Computed values

Compound  Symmetry  System  Method  Result
β-gallium monoselenide  P6₃/mmc, hexagonal  F-for-Se substitution (F_Se), Δμ at the growth limit of lowest defect ΔH_f  r2SCAN+rVV10 with HSE06 band edges  energy of formation for net charge +1 with the electron chemical potential at the VBM 1.04 eV; energy of formation for net charge 0 with the electron chemical potential at the VBM 1.79 eV; energy of formation for net charge -1 with the electron chemical potential at the VBM 2.62 eV
orthorhombic caesium sulphate  -  Na-for-Cs substitution (Na_Cs), Wyckoff 4c, x = 0.01, y = 0.25, z = 0.2, in the chemical potential limit that most favors the defect  r2SCAN with HSE06 band edges  energy of formation for net charge +1 with the electron chemical potential at the VBM -0.60 eV; energy of formation for net charge 0 with the electron chemical potential at the VBM 0.54 eV; energy of formation for net charge -1 with the electron chemical potential at the VBM 7.17 eV; energy of formation for net charge -2 with the electron chemical potential at the VBM 14.42 eV